Computed values

Compound, Space group, Method, Result
RbTlBeBr4, P21/m, r²SCAN+rVV10, field gradient Vzz (Rb) -2.46 ×10²¹ V/m²; field gradient's asymmetry (Rb) 0.57; quadrupole coupling size (Rb) 7.96 MHz; highest NQR line (Rb) 4.19 MHz; field gradient Vzz (Tl) -1.18 ×10²¹ V/m²; field gradient's asymmetry (Tl) 0.83
Au3Ge2Sb2, C2/m, DFT (r2SCAN), field gradient Vzz (Ge) 8.68 ×10²¹ V/m²; field gradient's asymmetry (Ge) 0.33; quadrupole coupling size (Ge) 41.1 MHz; highest NQR line (Ge) 6.80 MHz; field gradient Vzz (Sb) 8.96 ×10²¹ V/m²; field gradient's asymmetry (Sb) 0.17
RbMg2Zn2P3, R-3m, DFT (r2SCAN), field gradient Vzz (Rb) -6.90 ×10²¹ V/m²; field gradient's asymmetry (Rb) 0.00; quadrupole coupling size (Rb) 22.3 MHz; highest NQR line (Rb) 11.1 MHz; field gradient Vzz (Mg) 2.11 ×10²¹ V/m²; field gradient's asymmetry (Mg) 0.00
HfRh2Ag, P4/mmm, DFT (r2SCAN), field gradient Vzz (Hf) -4.48 ×10²¹ V/m²; field gradient's asymmetry (Hf) 0.00; quadrupole coupling size (Hf) 365 MHz; highest NQR line (Hf) 78.2 MHz; field gradient Vzz (Rh) -6.49 ×10²¹ V/m²; field gradient's asymmetry (Rh) 0.33
Cs3Rb2NpO6, C2/m, DFT (r2SCAN), field gradient Vzz (Rb) 9.42 ×10²¹ V/m²; field gradient's asymmetry (Rb) 0.10; quadrupole coupling size (Rb) 30.4 MHz; highest NQR line (Rb) 15.2 MHz; field gradient Vzz (Np) -6.09 ×10²¹ V/m²; field gradient's asymmetry (Np) 0.39
SrYZn4, P6/mmm, DFT (r2SCAN), field gradient Vzz (Sr) -5.86 ×10²¹ V/m²; field gradient's asymmetry (Sr) 0.00; quadrupole coupling size (Sr) 43.2 MHz; highest NQR line (Sr) 7.20 MHz; field gradient Vzz (Y) 2.38 ×10²¹ V/m²; field gradient's asymmetry (Y) 0.00
Eu2PI, R-3m, r²SCAN+rVV10, field gradient Vzz (Eu) 5.25 ×10²¹ V/m²; field gradient's asymmetry (Eu) 0.00; quadrupole coupling size (Eu) 115 MHz; highest NQR line (Eu) 34.4 MHz; field gradient Vzz (P) 1.14 ×10²¹ V/m²; field gradient's asymmetry (P) 0.00
Rb2LiUTe4, P2/m, r²SCAN+rVV10, field gradient Vzz (Li) 0.014 ×10²¹ V/m²; field gradient's asymmetry (Li) 0.27; quadrupole coupling size (Li) 0.013 MHz; highest NQR line (Li) 0.007 MHz
Cr3PdB3, Cmcm, DFT (r2SCAN), field gradient Vzz (Pd) 6.48 ×10²¹ V/m²; field gradient's asymmetry (Pd) 0.64; quadrupole coupling size (Pd) 103 MHz; highest NQR line (Pd) 29.0 MHz
Sc5Zr, Cm, DFT (r2SCAN), field gradient Vzz (Zr) 4.44 ×10²¹ V/m²; field gradient's asymmetry (Zr) 0.73; quadrupole coupling size (Zr) 18.9 MHz; highest NQR line (Zr) 5.24 MHz
SrCu3Sn2, C2/m, DFT (r2SCAN), field gradient Vzz (Sr) -2.75 ×10²¹ V/m²; field gradient's asymmetry (Sr) 0.13; quadrupole coupling size (Sr) 20.3 MHz; highest NQR line (Sr) 3.38 MHz
VGa3, I4/mmm, DFT (r2SCAN), field gradient Vzz (V) -3.55 ×10²¹ V/m²; field gradient's asymmetry (V) 0.00; quadrupole coupling size (V) 4.46 MHz; highest NQR line (V) 0.956 MHz
NaZnVO4, I-4, DFT (r2SCAN), field gradient Vzz (O) 3.68 ×10²¹ V/m²; field gradient's asymmetry (O) 0.46; quadrupole coupling size (O) 2.28 MHz; highest NQR line (O) 0.659 MHz
YHfF7, P21, DFT (r2SCAN), field gradient Vzz (Y) 4.57 ×10²¹ V/m²; field gradient's asymmetry (Y) 0.56; field gradient Vzz (Hf) 4.67 ×10²¹ V/m²; field gradient's asymmetry (Hf) 0.99; quadrupole coupling size (Hf) 380 MHz; highest NQR line (Hf) 72.9 MHz
RbSrHgBr5, C2/c, r²SCAN+rVV10, field gradient Vzz (Rb) 3.65 ×10²¹ V/m²; field gradient's asymmetry (Rb) 0.17; quadrupole coupling size (Rb) 11.8 MHz; highest NQR line (Rb) 5.93 MHz; field gradient Vzz (Sr) -5.52 ×10²¹ V/m²; field gradient's asymmetry (Sr) 0.03
Sr2La3NpN6, C2/m, DFT (r2SCAN), field gradient Vzz (Sr) 3.24 ×10²¹ V/m²; field gradient's asymmetry (Sr) 0.66; quadrupole coupling size (Sr) 23.9 MHz; highest NQR line (Sr) 3.84 MHz
BaSrMg, I4mm, DFT (r2SCAN), field gradient Vzz (Ba) -3.25 ×10²¹ V/m²; field gradient's asymmetry (Ba) 0.00; quadrupole coupling size (Ba) 18.5 MHz; highest NQR line (Ba) 9.26 MHz; field gradient Vzz (Sr) 1.14 ×10²¹ V/m²; field gradient's asymmetry (Sr) 0.00
Co2Se3S, C2/m, r²SCAN+rVV10, field gradient Vzz (S) 1.93 ×10²¹ V/m²; field gradient's asymmetry (S) 0.42; quadrupole coupling size (S) 3.24 MHz; highest NQR line (S) 1.66 MHz
HfNb5C6, C2/m, DFT (r2SCAN), field gradient Vzz (Hf) -1.43 ×10²¹ V/m²; field gradient's asymmetry (Hf) 0.08; quadrupole coupling size (Hf) 116 MHz; highest NQR line (Hf) 24.9 MHz
YAuSe2, Ama2, DFT (r2SCAN), field gradient Vzz (Y) 6.87 ×10²¹ V/m²; field gradient's asymmetry (Y) 0.37
C14H12BNO8, P-1, r²SCAN+rVV10, field gradient Vzz (B) 2.94 ×10²¹ V/m²; field gradient's asymmetry (B) 0.19; quadrupole coupling size (B) 2.89 MHz; highest NQR line (B) 1.45 MHz; field gradient Vzz (N) -2.36 ×10²¹ V/m²; field gradient's asymmetry (N) 0.75
Ca2MnPuO6, R-3, r²SCAN+U, field gradient Vzz (Ca) 3.33 ×10²¹ V/m²; field gradient's asymmetry (Ca) 0.00; quadrupole coupling size (Ca) 3.29 MHz; highest NQR line (Ca) 0.705 MHz; field gradient Vzz (Mn) -0.104 ×10²¹ V/m²; field gradient's asymmetry (Mn) 0.00
WPt6Cu, P4/mmm, DFT (r2SCAN), field gradient Vzz (W) 2.97 ×10²¹ V/m²; field gradient's asymmetry (W) 0.00; field gradient Vzz (Cu) 2.57 ×10²¹ V/m²; field gradient's asymmetry (Cu) 0.00; quadrupole coupling size (Cu) 13.7 MHz; highest NQR line (Cu) 6.83 MHz
CaInVCl6, P312, r²SCAN+U+rVV10, field gradient Vzz (Cl) 8.79 ×10²¹ V/m²; field gradient's asymmetry (Cl) 0.55; quadrupole coupling size (Cl) 17.4 MHz; highest NQR line (Cl) 9.12 MHz
TiFe2Pt3, Pmmm, DFT (r2SCAN), field gradient Vzz (Ti) -0.77 ×10²¹ V/m²; field gradient's asymmetry (Ti) 0.05; quadrupole coupling size (Ti) 4.62 MHz; highest NQR line (Ti) 0.989 MHz; field gradient Vzz (Fe) 3.59 ×10²¹ V/m²; field gradient's asymmetry (Fe) 0.73
Zr6TaZn5, Immm, DFT (r2SCAN), field gradient Vzz (Ta) 3.57 ×10²¹ V/m²; field gradient's asymmetry (Ta) 0.49; quadrupole coupling size (Ta) 273 MHz; highest NQR line (Ta) 57.1 MHz
Rh2CuAl4, P4/mmm, DFT (r2SCAN), field gradient Vzz (Cu) 0.30 ×10²¹ V/m²; field gradient's asymmetry (Cu) 0.00; quadrupole coupling size (Cu) 1.61 MHz; highest NQR line (Cu) 0.807 MHz; field gradient Vzz (Al) 1.01 ×10²¹ V/m²; field gradient's asymmetry (Al) 0.66
Ta4Mn3Fe, Pmmm, DFT (r2SCAN), field gradient Vzz (Fe) 1.11 ×10²¹ V/m²; field gradient's asymmetry (Fe) 0.27
Cd2ZnCl6, C2/c, r²SCAN+rVV10, field gradient Vzz (Cd) 8.08 ×10²¹ V/m²; field gradient's asymmetry (Cd) 0.97; field gradient Vzz (Zn) 5.14 ×10²¹ V/m²; field gradient's asymmetry (Zn) 0.85; quadrupole coupling size (Zn) 15.2 MHz; highest NQR line (Zn) 4.11 MHz
NbNi9As2, P4/mmm, DFT (r2SCAN), field gradient Vzz (Nb) 2.30 ×10²¹ V/m²; field gradient's asymmetry (Nb) 0.00; quadrupole coupling size (Nb) 17.8 MHz; highest NQR line (Nb) 2.97 MHz; field gradient Vzz (As) 1.43 ×10²¹ V/m²; field gradient's asymmetry (As) 0.00
Fr2Cu2VTe4, C222, r²SCAN+rVV10, field gradient Vzz (Fr) -13.6 ×10²¹ V/m²; field gradient's asymmetry (Fr) 0.05; field gradient Vzz (V) 1.21 ×10²¹ V/m²; field gradient's asymmetry (V) 0.11; quadrupole coupling size (V) 1.52 MHz; highest NQR line (V) 0.325 MHz
Sr2CdRuO6, C2/m, DFT (r2SCAN), field gradient Vzz (Sr) -4.46 ×10²¹ V/m²; field gradient's asymmetry (Sr) 0.66; quadrupole coupling size (Sr) 32.9 MHz; highest NQR line (Sr) 5.29 MHz; field gradient Vzz (Cd) -2.52 ×10²¹ V/m²; field gradient's asymmetry (Cd) 0.09